* a regular Si-N bond near the interface of nitrided SiO2 on the polar faces of 4H-SiC, 1.6 Å into the amorphous SiO2 from interface 1, the Si face, (0001), of 4H-SiC against nitrided SiO2, total charge 0, reaction: Si-N + H2O → Si-OH + H-N: r2SCAN+rVV10 (remark: one path at one site in one model; may include a change elsewhere in the stack; not checked against measurements) energy of the initial state relative to the neutral site alone and H2O in the gas -0.53 eV, energy of the transition state relative to the neutral site alone and H2O in the gas 0.80 eV, energy of the final state relative to the neutral site alone and H2O in the gas -0.15 eV
* ordinary Si-N bond near the interface of Si4O5N2 with Si(001), 0.9 Å into the Si from interface 1, total charge 0, reaction: Si-N + H2O → Si-OH + H-N: r2SCAN+rVV10 (remark: one path at one site in one model; an end point may not be fully relaxed; not checked against measurements) energy of the initial state relative to the neutral site alone and H2O in the gas -0.57 eV, energy of the transition state relative to the neutral site alone and H2O in the gas 3.09 eV, energy of the final state relative to the neutral site alone and H2O in the gas 0.90 eV